Simulation summary

Formula	System	Method	Remark	Hydrogen binding energy relative to the interstitial 5.1 Å inside GaN, with the Fermi level at the valence band maximum of GaN (positive if bound) [eV]	Binding energy (positive if bound) relative to interstitial H 5.1 Å into the GaN, Fermi level at mid-gap of GaN [eV]	H binding energy, interstitial reference 5.1 Å into the GaN (positive = bound), n-type limit with EF at the GaN CBM [eV]
Mg on Ga's site with added H near the interface of Al2O3 on GaN(0001)	6.2 Å into the GaN from interface 1, the Ga face, (0001), of GaN against Al2O3	HSE06	one site in one model; not checked against measurements	0.77	0.86	0.17